Calculated properties

We ran PBEsol (partly with r2SCAN force constants) + T-matrix and Boltzmann transport on a substitutional Pt impurity at the Zn site in ZnO (neutral, 2 unpaired electrons, Pt relaxed off the site, 1e20 defects/cm³, 300 K, relaxation-time approximation) (remark: the same calculation in r2SCAN missed its lab check; leaves out scattering by the defect's spin or reorientation; sensitive to a small gap between the defect's levels) and found that its phonon frequency at 50% thermal conductivity accumulation is 2.8 THz and its MFP below which phonons contribute 50% of the lattice thermal conductivity is 33 nm.